First-principles data

## non-crystalline InGaZnO4, O atom (bonded to 3 In; 3.36 Å from the defect) at interstitial H (charge -1; as a hydroxyl; nearest metals Ga at 2.3 Å, In at 2.8 Å, In at 2.9 Å, In at 3.2 Å and In at 3.3 Å)
DFT-r2SCAN results
remark: not checked against measurements; a learned potential made the glass; it may ionize in a larger cell; metals trap two of the electrons, and in HSE06 such forms are almost never as stable as charge +1; without the cell's charged background, about 0.2 eV higher per unit of positive charge; with the core hole its sign may differ
O 1s BE shift (initial state only) vs. mean O BE of the defect-free film: -0.61 eV
ΔEB(O 1s, initial state) with respect to the same site in the defect-free cell: -0.08 eV